Calculated properties

| compound | case | functional | remark | result |
|---|---|---|---|---|
| O diffusion along the Σ19 (116)[1-10] symmetric tilt grain boundary in bcc Mo | - | GGA-PBEsol | the same calculation in r2SCAN missed its lab check | barrier to interstitial diffusion of O along [1-10] 0.69 eV; barrier to interstitial diffusion of O along [33-1] 2.55 eV |
| diffusion of O in the plane of the coincidence interface of Rh(111) with Si-terminated 3C-SiC(111) | 4:3 surface unit cells, twist angle 30°, in-plane strain in SiC of 0.7% and 0.7% | r2SCAN meta-GGA | this method missed its lab check; an idealized interface | barrier to interstitial diffusion of O along [-101] 1.87 eV; barrier to interstitial diffusion of O along [1-21] 1.87 eV |
| O diffusion along the coherent interface of W(001) with TiN(001) | 1:1 surface unit cells, twist angle 0°, in-plane strain in TiN of 5.9% and 5.9% | RPBE | the same calculation in r2SCAN missed its lab check; an idealized interface | barrier to interstitial diffusion of O along [010] 0.36 eV; barrier to interstitial diffusion of O along [-100] 0.36 eV |